[rev-vdW-DF2] β-Si3N4(0001) with 6.0 NH2/nm² and 6.0 NH/nm², band of the rock of CH3 bonded to Si (the highest in wavenumber of 3 such; 2 modes per cell) at the reacting site after the step N-H* + SiMe2(NMe2)2 → N-SiMe2(NMe2)* + HNMe2, 1.5 nm² surface cell (remark: such values missed their lab check in r2SCAN+rVV10; the product may have lower forms): harmonic wavenumber (intensity-weighted mean) = 827 cm-1
[rev-vdW-DF2] otherwise H-covered Si(110), band of the symmetric N-H stretch of NH2 bonded to Si (one mode per cell) at the reacting site after the step NH3(g) → NH2* + H* (at two bonded surface atoms (bare Si and bare Si)), 1.3 nm² cell (remark: the product may have lower forms): harmonic wavenumber = 3390 cm-1
[RPBE at r2SCAN's lattice] monoclinic HfO2, nearest-neighbor Si(Hf)–Y(Hf) pair, charge -1, C1 symmetry, local vibrational mode: the 3rd highest of 3, mainly a stretch of O-Si (remark: its lab check passed, but had no case like this; the structure may be metastable in r2SCAN; may lie within the host's longitudinal optical band): harmonic wavenumber = 814 cm-1
[HSE06 at r2SCAN's lattice] 4H-SiC (P63mc), P on Si's site next to interstitial C, 4H polytype, charge -1, C1 but nearly Cs symmetry, local vibrational mode: the 3rd highest of 3, in a phonon gap (remark: its lab check passed, but had no case like this): harmonic wavenumber = 669 cm-1
[r2SCAN+rVV10] α-cristobalite SiO2(101) with 4.9 single silanols per nm², gain peak (mostly the antisymmetric N-C stretch of CH3 bonded to N) in the infrared difference spectrum (after less before, reacting groups only, field normal to the surface, 20 cm-1 line width) of the step O-H* + HfCp(NMe2)3 → O-Hf(C5H5)(NMe2)2* + HNMe2, 1.6 nm² cell (remark: such values missed their lab check in r2SCAN+rVV10; the product may have lower forms): harmonic wavenumber = 1134 cm-1
[r2SCAN+rVV10] hydroxylated α-Al2O3(0001), with 15.3 bridging OH per nm², band of the Al-O stretch of OH bonded to two Al (mixed with the bend of OH bonded to two Al; motion of the slab's own bonds; the higher in wavenumber of 2 such; one mode per cell) at the reacting site after the step O-H* + MoOCl4 → O-MoOCl3* + HCl, 1.4 nm² cell (remark: such values missed their lab check in r2SCAN+rVV10; the product may have lower forms; less sure, as it couples to atoms that were held): harmonic wavenumber = 723 cm-1
[PBEsol at r2SCAN's lattice] wurtzite GaN (P63mc), vacancy of Ga next to interstitial F, charge -2, Cs symmetry, local vibrational mode: the only one, mainly a stretch of N-F: harmonic wavenumber = 849 cm-1
[ωB97X-D3(BJ)] gaseous RhCl(CO)⁺, doublet, cation of: carbonylchlororhodium: harmonic wavenumber (mode 1 of 6 in ascending order) = 100 cm-1, harmonic wavenumber (mode 2 of 6 in ascending order) = 368 cm-1, harmonic wavenumber (mode 3 of 6 in ascending order) = 407 cm-1, harmonic wavenumber (mode 4 of 6 in ascending order) = 438 cm-1, harmonic wavenumber (mode 5 of 6 in ascending order) = 448 cm-1, harmonic wavenumber (mode 6 of 6 in ascending order) = 2319 cm-1
[RPBE at r2SCAN's lattice] wurtzite AlN (P63mc), nearest-neighbor V(Al)–H(i) pair, charge -2, Cs symmetry, local vibrational mode: the 3rd highest of 3, a bend or wag of H across its bond to N: harmonic wavenumber = 973 cm-1
[RPBE at r2SCAN's lattice] zinc-blende GaAs (F-43m), S on As's site next to Si on As's site, charge 0, Cs symmetry, local vibrational mode: the 3rd highest of 3, mainly a stretch of Ga-Si: harmonic wavenumber (64-site cell, one k-point) = 385 cm-1